Relaxed structures from a DFT study of the reaction SiHCl3* → SiHCl2* + Cl* on Si-terminated Mo3Si(110) precovered with 14.8 F per nm²

They can include metastable forms and reference structures, such as a clean host or a free molecule. Learned potentials proposed many of the starting structures, and made any amorphous part.

A slab (F20Mo48Si24), relaxed in rev-vdW-DF2 with the first 32 atoms held:
92
Lattice="11.9807 0 0 -3.9936 11.2955 0 0 0 27.5" pbc="T T F"
Si 5.99 0 6
Si 9.984 1.412 6
Si 1.997 2.824 6
Si 5.99 4.236 6
Si -1.997 5.648 6
Si 1.997 7.06 6
Si 5.99 8.472 6
Si -1.997 9.884 6
Mo 0.499 0.706 6.865
Mo 3.494 0.706 6.865
Mo -0.499 3.53 6.865
Mo 8.486 3.53 6.865
Mo 4.493 6.354 6.865
Mo 7.488 6.354 6.865
Mo 0.499 9.178 6.865
Mo 3.494 9.178 6.865
Mo 7.987 0.706 7.729
Mo 5.99 2.118 7.729
Mo 3.994 3.53 7.729
Mo 1.997 4.942 7.729
Mo 0 6.354 7.729
Mo -1.997 7.766 7.729
Mo 7.987 9.178 7.729
Mo 5.99 10.589 7.729
Mo 1.498 2.118 8.594
Mo 10.483 2.118 8.594
Mo 6.489 4.942 8.594
Mo 9.485 4.942 8.594
Mo 2.496 7.766 8.594
Mo 5.491 7.766 8.594
Mo -1.498 10.589 8.594
Mo 1.498 10.589 8.594
Si 4.014 1.413 9.428
Si 7.975 2.806 9.409
Si 0.004 4.26 9.424
Si 3.989 5.636 9.421
Si 7.983 7.077 9.423
Si -0.007 8.466 9.419
Si 4.001 9.895 9.426
Si 7.987 11.285 9.436
Mo 2.523 3.552 10.266
Mo 1.474 6.324 10.348
Mo 9.435 0.659 10.373
Mo 6.56 0.76 10.423
Mo 5.435 3.456 10.386
Mo -1.461 6.434 10.379
Mo -2.551 9.114 10.416
Mo 6.523 9.262 10.424
Mo 5.964 6.34 11.048
Mo -0.016 10.593 11.011
Mo 0.006 2.146 11.097
Mo 9.989 3.592 11.107
Mo 7.948 4.939 11.075
Mo 4.001 7.788 11.057
Mo 2.011 0.683 11.17
Mo 1.996 9.213 11.165
Mo 7.636 2.341 12.033
Mo 0.563 4.801 11.99
Mo 3.383 4.971 11.982
Mo 8.404 7.475 11.991
Mo -0.403 7.945 11.984
Mo 4.4 10.502 12.037
Mo 7.557 10.83 12.026
Mo 4.369 2.113 12.082
Si 1.924 2.801 12.831
Si 5.952 8.277 12.75
Si 10.131 1.724 12.886
Si 2.211 7.124 12.936
F 5.226 5.274 13.217
Si 9.915 4.966 13.253
Si 1.828 10.406 13.369
Si -1.874 10.689 13.351
F 10.07 0.07 13.611
F 5.074 0.587 13.633
F -2.248 6.663 13.578
Si 6.301 3.899 13.66
F -1.326 9.117 13.683
F 0.658 7.244 13.75
F 7.232 7.82 13.836
F -0.505 4.958 13.921
F -3.446 10.334 13.93
F 3.334 10.943 13.931
F 4.884 3.048 14.033
F 5.176 9.057 13.976
F 7.228 2.427 14.121
F 3.007 7.29 14.34
F 10.481 2.28 14.364
F 1.685 2.577 14.418
F 9.124 4.517 14.562
F 2.685 0.072 14.678
F 1.327 9.669 14.693
F 6.638 4.649 15.021
